Ga₄N₃P (Pmn2₁, No. 31), neutral N vacancy (site 2 of 2), 32-atom simulation cell | DFT-PBEsol (remark: doubtful) | total spin magnetic moment of the cell: 0.312 μ_B | largest single-site spin moment (m_max): 0.020 μ_B
B2 PdCu (Pm3̄m, No. 221) | HSE12s | N(E) within ~0.4 eV of EF: 0.278 states/eV per atom
CsRbNb₂N₄ (F4̄3m, No. 216) | DFT (r2SCAN) | incompressibility: 103 GPa
Cd₂Zn₃SSe₄ (C2, No. 5), (100) face, slab thickness = 9.1 Å | hybrid DFT (HSE06) | average nearest-neighbor distance: 2.409 angstrom | z_max − z_min of the slab's atomic positions: 8.641 angstrom | smallest interatomic separation: 2.286 angstrom
Ta₂Nb₂MoSe₁₀ (Cm, No. 8), substitutional Bi on the Se site (site 8 of 10), 1/30 substitution | r²SCAN+D3(BJ) | unit cell dimension a: 5.907 angstrom | lattice parameter b: 3.411 angstrom | lattice constant c: 32.39 angstrom | average distance from the dopant site to its 3 nearest neighbors: 3.097 angstrom | change in average atomic volume: 0.057 %
Ta₂Zn₃Al₃ (Pmmm, No. 47), substitutional Ag on the Zn site (next to 4 Al, 4 Ta and 4 Zn), 1/12 substitution | MACE-MPA-0 (machine-learned potential) | substitution energy: 0.4 eV
Sn₃Ge₂SiN₈ (R3m, No. 160), substitutional O on the N site (site 1 of 4), 1/32 substitution | MACE-MPA-0 (machine-learned potential) | substitution energy: -2.5 eV
MnRh5Se8 (I-4m2) | DFT (r2SCAN) (remark: doubtful) | N(E) within ~0.4 eV of EF: 0.378 states/eV per atom | DOS spin polarization near EF: 17.98 % | largest single-site spin moment (m_max): 3.824 μ_B
SrSiO3 (Pm-3m), Gd substituting for Sr, 1 in 8 | DFT-PBEsol | unit cell dimension a: 3.668 angstrom | average distance from the dopant site to its 12 nearest neighbors: 2.557 angstrom | change in average atomic volume: 1.355 %
Y₂PbTe₄ (C2/m, No. 12) | DFT (LDA) | direction-averaged hole mass mh (harmonic mean): 0.470 mₑ
Co₂Al₅ (P6₃/mmc, No. 194) | LAK | N(E) within ~0.4 eV of EF: 0.250 states/eV per atom
HfNb₆Mo₂, film, in (001) orientation,, ca. 9 Å thick, in the ordered crystal's own setting, outermost Nb sites occupied by Ta | MS-B86bl | N(E) within ~0.2 eV of EF: 0.967 states/eV per atom
V₂Pd (P4/nmm, No. 129) | DFT (r2SCAN) | unit cell dimension a: 2.971 angstrom | lattice constant c: 9.384 angstrom
Ba3Mg4La (P4/mmm) | DFT-PBEsol | C33: 29.62 GPa | C44: 21.78 GPa | Poisson's ratio (Hill): 0.240 | longitudinal acoustic velocity (polycrystalline average): 3.267 km s⁻¹ | transverse acoustic velocity vT in polycrystalline form: 1.911 km s⁻¹ | Debye temperature (elastic): 190.2 K
PrAlH₆ (R3̄m, No. 166), (112̄0) face, slab thickness = 9.4 Å | hybrid DFT (HSE06) | magnetic moment per atom: 0.2 μB/atom
La₄Ge₃ (I4̄3d, No. 220), neutral interstitial La, lanthanum-rich, 28 atoms/cell | hybrid DFT (HSE06) (remark: doubtful: it includes the strain energy of another functional's geometry) | ΔEf: 2.4 eV
double perovskite Ca₂NiWO₆, substitutional Pt on the Ni site, 1/4 substitution | hybrid DFT (HSE06) | substitution energy: 4.3 eV
CrCo₅Al₄ (P4/mmm, No. 123) | DFT-PBEsol | cell volume per atom: 11 Å³/atom
NbPt3 (P21/m), Sn substituting for Pt (site 3 of 4), 1 in 24 | hybrid DFT (HSE06) | N(E) within ~0.4 eV of EF: 0.376 states/eV per atom
Y₆ScGaN₈ (R3̄m, No. 166), neutral Y vacancy (site 3 of 3), 48-atom supercell, referenced to the pure elements | MACE-MPA-0 (machine-learned potential) | ΔEf: 6.7 eV
Mg2Zn5O7 (Cm), neutral O vacancy (site 4 of 7), 28-atom cell | DFT-PBEsol | theoretical maximum bandgap in the neighbourhood of the Fermi energy: 1.865 eV | theoretical E_LUMO − E_HOMO: 1.865 eV
Ga₃Al₂B₃P₈ (P222, No. 16), neutral P vacancy (next to 1 B), 32-atom simulation cell | hybrid DFT (HSE06) | theoretical maximum bandgap in the neighbourhood of the Fermi energy: 0.742 eV | theoretical E_LUMO − E_HOMO: 0.000 eV
Ca₂SCl₂ (R3̄m, No. 166), substitutional O on the S site, 1/7 substitution | vdW-DF-cx | substitution energy: -0.6 eV
Zr₂Ni₂P₃ (P1̄, No. 2) | r²SCAN+rVV10 | N(E) within ~0.4 eV of EF: 0.420 states/eV per atom
Y3RuO7 (C2221), Zr substituting for Y (6-fold site), 1 in 12 | DFT-PBEsol (remark: not the ground state) | substitution energy: -0.3 eV
Sb₂STe₂ (Cm, No. 8), substitutional Br on the S site (3-fold site), 1/6 substitution | r²SCAN+D3(BJ) (remark: doubtful) | total spin magnetic moment of the cell: 0.334 μ_B | largest single-site spin moment (m_max): 0.035 μ_B
BaMg2O3 (Immm), (100) surface, 7.1 Å film | r²SCAN+D3(BJ) (remark: doubtful: it includes the strain energy of another functional's geometry) | specific surface energy: 1.5 J/m^2
HfCo₃Al₂ (P3̄m1, No. 164), neutral Co vacancy (next to 4 Al and 4 Hf), 36-atom supercell, referenced to the pure elements | r²SCAN+rVV10 (remark: doubtful: it includes the strain energy of another functional's geometry) | ΔEf: 1.0 eV
ScPtGe (Pnma, No. 62), (001) face, slab thickness = 11.1 Å | WC (remark: doubtful: it includes the strain energy of another functional's geometry) | specific surface energy: 1.9 J/m^2
Ti2CrSi2 (P4/mbm) | optB86b-vdW | N(E) within ~0.4 eV of EF: 0.616 states/eV per atom
Ag₃Al (C2/c, No. 15), (001) face, slab thickness = 11.7 Å | HSEsol | N(E) within ~0.2 eV of EF: 0.250 states/eV per atom
AsSeCl (P6₃mc, No. 186) | r²SCAN+D4 | theoretical band gap: 1.3 eV